Simulation summary

Calculations on the band of the bend of OH bonded to Si (the highest in wavenumber of 3 such; one mode per cell) at the reacting site after the step O-H* + O-MoOCl3* → (O)2MoOCl2* + HCl (earlier: MoOCl4 binds at O-H and loses Cl as HCl) on amorphous SiO2 with 4.1 OH per nm² (1.5 nm² cell) with GGA-PBEsol (remark: not checked against measurements; one small patch, and a learned potential made the glass; another conformer than in r2SCAN+rVV10; the product may have lower forms) yield an I$_{IR}$ per cell (E ⊥ surface) of 26 km/mol.